Computed values

In3PAs2 (Imm2), biaxially strained by +1.6% in the (001) plane
functional: PET-OMAD-S+D3(BJ) (machine-learned potential)
total energy per atom referenced to zero strain: 3.050 meV/atom
average in-plane stress (tensile positive): 1.135 GPa

MnAl (manganese aluminum) (Pm-3m), -1.5% uniaxial strain parallel to [111]
functional: CHGNet 0.3.0 (machine-learned potential)
total energy per atom referenced to zero strain: 1.017 meV/atom
uniaxial tensile stress (negative in compression): -1.838 GPa

Au4Ti (I4/m), (001) biaxial strain, ε_∥ = +2%, ε_⊥ = 0
functional: EAM (force field)
total energy per atom referenced to zero strain: 12.40 meV/atom
average in-plane stress (tensile positive): 5.405 GPa

ordered Cu2Zn0.5Hg0.5GeSSe3 (Cm), biaxially strained by +1.5% in the (001) plane
functional: GGA-PBEsol
total energy per atom referenced to zero strain: 3.330 meV/atom
average in-plane stress (tensile positive): 1.751 GPa

PdHf5 (Cmmm), -0.5% uniaxial strain parallel to [100]
functional: PET-OMAD-S (machine-learned potential)
total energy per atom referenced to zero strain: 0.160 meV/atom
uniaxial tensile stress (negative in compression): -0.495 GPa

Li2PtH6 (lithium hexahydridoplatinate(IV)) (Fm-3m), +1% uniaxial strain parallel to [110]
functional: MACE-MPA-0+D3(BJ) (machine-learned potential)
total energy per atom referenced to zero strain: 0.157 meV/atom
uniaxial tensile stress (negative in compression): 0.616 GPa

ordered Hg0.5Cd0.5Se0.5Te0.5 (P3m1), -1.2% uniaxial strain parallel to [1-100]
functional: PET-MAD-S 1.6 (machine-learned potential)
total energy per atom referenced to zero strain: 0.556 meV/atom
uniaxial tensile stress (negative in compression): -0.451 GPa

WNi3 (P63/mmc), +3.6% biaxial strain in the (11-20) plane, other dimensions held
functional: PET-OMat-S (machine-learned potential)
total energy per atom referenced to zero strain: 47.11 meV/atom
average in-plane stress (tensile positive): 16.20 GPa